Calculated properties

Q: What does DFT (r2SCAN) give for Tl3NbS4 (Pnma, orthorhombic)?
A: The r2SCAN electronic dielectric constant is 6.48.

Q: What does DFT (r2SCAN) give for LiBaScS3 (Cmcm, orthorhombic)?
A: The r2SCAN electronic dielectric constant is 5.68.

Q: What does DFT (r2SCAN) give for phosphorus(III) oxide (P2_1, monoclinic)?
A: The r2SCAN electronic dielectric constant is 3.90.

Q: What does DFT (r2SCAN) give for Al5Si18C20PN4 (Pm)?
A: The r2SCAN electronic dielectric constant is 6.25.

Q: What does DFT (r2SCAN) give for ordered Mg0.5Zn0.5O (P4/mmm, tetragonal)?
A: The r2SCAN electronic dielectric constant is 3.88.

Task: estimate the DFT (r2SCAN) result for CdZnGe2N4 (I-4, tetragonal).
Answer: r2SCAN electronic dielectric constant 6.01

Task: estimate the DFT (r2SCAN) result for Tl3AgI4 (Pmmn, orthorhombic).
Answer: r2SCAN electronic dielectric constant 6.01

Task: estimate the DFT (r2SCAN) result for Bi12SnO20 (I23, cubic).
Answer: r2SCAN electronic dielectric constant 5.72

Q: What does DFT (r2SCAN) give for indium(II) sulfide (C2/m, monoclinic)?
A: The r2SCAN electronic dielectric constant is 6.91.

Q: What does DFT (r2SCAN) give for In7As5Te3 (R3m, rhombohedral)?
A: The r2SCAN electronic dielectric constant is 11.48.

Q: What does DFT (r2SCAN) give for AgCuAl2S4 (I-4, tetragonal)?
A: The r2SCAN electronic dielectric constant is 5.68.

Task: estimate the DFT (r2SCAN) result for Al3AsP2 (Cmc2_1, orthorhombic).
Answer: r2SCAN electronic dielectric constant 7.67